Formula & Space group & Functional & Result \\
\hline
Pb2Se4SnZn & P4/mmm, tetragonal & r2SCAN meta-GGA & theoretical band gap 0.0 eV \\
AuNi6Pt & P4/mmm, tetragonal & PET-OMat-S (machine-learned potential) & bulk modulus 198 GPa \\
F6LuW & Fm-3m, cubic & optB88-vdW & formation energy -3.0 eV/atom \\
Fe2MnPd & Fm-3m & DFT (PBEsol) & elastic constant C12 127.8 GPa; elastic constant C44 90.50 GPa; largest spin moment on one atom 2.683 μB; Poisson's ratio (Hill average) 0.317; longitudinal speed of sound in a polycrystal 5.092 km/s; transverse speed of sound in a polycrystal 2.634 km/s \\